According to r2SCAN, Ag2CuAsSe4 in I-4, No. 82 has a net magnetic moment of 0.0 μB per atom.
According to r2SCAN+rVV10, BiInO4 in Cmmm has a net magnetic moment of 0.0 μB per atom.
At the r2SCAN+rVV10 level, NaSrTeF in P4/nmm, No. 129 shows a net magnetic moment of 0.0 μB per atom.
According to r2SCAN, V3CSb in Cmcm, No. 63 has a net magnetic moment of 0.0 μB per atom.
At the r2SCAN level, Li4ZrNbTe2O12 in P1, No. 1 shows a net magnetic moment of 0.0 μB per atom.
At the r2SCAN level, Ba2InGaO5 in Imma, No. 74 shows a net magnetic moment of 0.0 μB per atom.
At the r2SCAN level, MnCo3Ga2 in Cmmm, No. 65 shows a net magnetic moment of 0.0 μB per atom.
According to r2SCAN+rVV10, Ba5Bi2O2 in C2/m, No. 12 has a net magnetic moment of 0.0 μB per atom.
At the r2SCAN level, HoMnSi in Pnma (remark: 4f moments left out) shows a net magnetic moment of 0.0 μB per atom.
At the r2SCAN+U level, Ca5V3O12 in P212121 (remark: the magnetic order is undecided) shows a net magnetic moment of 0.0 μB per atom.
According to r2SCAN, Ti5Nb3 in Pmm2, No. 25 has a net magnetic moment of 0.0 μB per atom.
According to r2SCAN+U, ZnMoO4 in P2/c has a net magnetic moment of 0.0 μB per atom.
According to r2SCAN, NbMn2B4 in Immm, No. 71 has a net magnetic moment of 0.7 μB per atom.
At the r2SCAN+U level, beta-FeMoO4 in C2/m shows a net magnetic moment of 0.0 μB per atom.
At the revTPSS level, La2PtZn in P2_1/m, No. 11 shows a net magnetic moment of 0.0 μB per atom.
At the r2SCAN level, InGeO3 in P-31m, No. 162 shows a net magnetic moment of 0.0 μB per atom.
According to r2SCAN, BaPd2InSn in P4/nmm, No. 129 has a net magnetic moment of 0.0 μB per atom.
At the r2SCAN level, U2AsN2 in P-3m1, No. 164 shows a net magnetic moment of 0.6 μB per atom.
At the r2SCAN level, MgCl6 in P-1 shows a net magnetic moment of 0.0 μB per atom.
At the r2SCAN+rVV10 level, Ti5In2Sb in I4/mmm, No. 139 shows a net magnetic moment of 0.0 μB per atom.
According to r2SCAN, ω-Zr in P6/mmm has a net magnetic moment of 0.0 μB per atom.
According to r2SCAN, ZrCoGe in Pnma has a net magnetic moment of 0.0 μB per atom.
At the r2SCAN+rVV10 level, Ag3GeTe4 in I-42m, No. 121 shows a net magnetic moment of 0.0 μB per atom.
According to r2SCAN+rVV10, CaCd2Sb2 in P-3m1, No. 164 has a net magnetic moment of 0.0 μB per atom.